Simulation summary

* EuNa4Se6Si2 in C2: r2SCAN+rVV10 site-resolved magnetic moment (Eu) 6.87 Bohr magnetons
* Rb4InNp3S8 in R-3m: r2SCAN+rVV10 site-resolved magnetic moment (In) 0.05 Bohr magnetons, site-resolved magnetic moment (Np) 3.62 Bohr magnetons
* Fe7Rh in Im-3m: r2SCAN site-resolved magnetic moment (Rh) 0.90 Bohr magnetons
* LiBaPaTe3 in P21/m: r2SCAN+rVV10 site-resolved magnetic moment (Pa) 1.41 Bohr magnetons
* CrK3S4 in Fmm2: r2SCAN+rVV10 site-resolved magnetic moment (Cr) 1.12 Bohr magnetons
* Co3FeMg2 in R-3m: r2SCAN site-resolved magnetic moment (Mg) -0.13 Bohr magnetons, site-resolved magnetic moment (Fe) 2.81 Bohr magnetons, site-resolved magnetic moment (Co) 1.82 Bohr magnetons
* Cl6GdLiRb2 in Fm-3m: r2SCAN+rVV10 site-resolved magnetic moment (Gd) 6.94 Bohr magnetons
* CuNi5Se8 in F-43m: r2SCAN site-resolved magnetic moment (Cu) -0.04 Bohr magnetons
* BCoFe in Pnma: r2SCAN site-resolved magnetic moment (Fe) 2.72 Bohr magnetons, site-resolved magnetic moment (Co) 1.07 Bohr magnetons, site-resolved magnetic moment (B) -0.14 Bohr magnetons
* CuTi2Zn in P4/mmm: r2SCAN site-resolved magnetic moment (Ti) 0.70 Bohr magnetons, site-resolved magnetic moment (Cu) 0.07 Bohr magnetons
* Co3FeY2 in P63/mmc: r2SCAN site-resolved magnetic moment (Y) -0.34 Bohr magnetons, site-resolved magnetic moment (Fe) 2.82 Bohr magnetons, site-resolved magnetic moment (Co) 1.67 Bohr magnetons
* Cs3LiPu2Br9 in P-3m1: r2SCAN+U site-resolved magnetic moment (Pu) 5.17 Bohr magnetons
* NaNpO2(OH)2 in P212121: r2SCAN site-resolved magnetic moment (Np) 1.62 Bohr magnetons
* CeCs4S8Th3 in R-3m: r2SCAN+rVV10 site-resolved magnetic moment (Ce) 1.07 Bohr magnetons, site-resolved magnetic moment (Th) 0.03 Bohr magnetons
* Cl6CoCsY in C2: r2SCAN+U+rVV10 site-resolved magnetic moment (Co) 2.69 Bohr magnetons
* Cu2ScY2 in P4/mbm: r2SCAN site-resolved magnetic moment (Y) 0.14 Bohr magnetons, site-resolved magnetic moment (Sc) 0.39 Bohr magnetons, site-resolved magnetic moment (Cu) 0.05 Bohr magnetons
* CdCu2F9Tl3 in P-3m1: r2SCAN site-resolved magnetic moment (Cu) 0.77 Bohr magnetons
* GdI in R-3m: r2SCAN+rVV10 site-resolved magnetic moment (Gd) 7.38 Bohr magnetons
* CsLiNpSe3 in Cmcm: r2SCAN+rVV10 site-resolved magnetic moment (Np) 3.05 Bohr magnetons
* AuPt4Pu in F-43m: r2SCAN site-resolved magnetic moment (Pu) 4.50 Bohr magnetons, site-resolved magnetic moment (Pt) -0.10 Bohr magnetons, site-resolved magnetic moment (Au) -0.03 Bohr magnetons
* Cu2GdLiP2 in P-3m1: r2SCAN site-resolved magnetic moment (Gd) 7.01 Bohr magnetons, site-resolved magnetic moment (P) -0.04 Bohr magnetons
* Ag3F24Sb4 in I-43d: r2SCAN site-resolved magnetic moment (Ag) 0.26 Bohr magnetons
* Zr2FeRh in Fm-3m: r2SCAN site-resolved magnetic moment (Zr) -0.29 Bohr magnetons, site-resolved magnetic moment (Fe) 1.92 Bohr magnetons, site-resolved magnetic moment (Rh) 0.30 Bohr magnetons
* Tl2PbNpF8 in I-4m2: r2SCAN+U site-resolved magnetic moment (Np) 2.66 Bohr magnetons
* Co15Cr2Y2 in R-3m: r2SCAN site-resolved magnetic moment (Y) -0.25 Bohr magnetons, site-resolved magnetic moment (Cr) -0.38 Bohr magnetons
* Fe8Hf3V in R3m: r2SCAN site-resolved magnetic moment (V) -2.25 Bohr magnetons
* Li3MnO6Ta in C2: r2SCAN+U site-resolved magnetic moment (Mn) 2.62 Bohr magnetons
* LaY2Ru in Pnma: r2SCAN site-resolved magnetic moment (Y) 0.04 Bohr magnetons
* MnPt2Ga2 in Pmmn: r2SCAN site-resolved magnetic moment (Mn) 4.02 Bohr magnetons
* Ir6NiRh5 in Immm: r2SCAN site-resolved magnetic moment (Ni) 0.71 Bohr magnetons
* CrFe14Ga in Cmmm: r2SCAN site-resolved magnetic moment (Cr) -2.70 Bohr magnetons, site-resolved magnetic moment (Ga) -0.08 Bohr magnetons
* Na3CrPu2Se6 in C2/m: r2SCAN site-resolved magnetic moment (Cr) 3.11 Bohr magnetons, site-resolved magnetic moment (Pu) 4.81 Bohr magnetons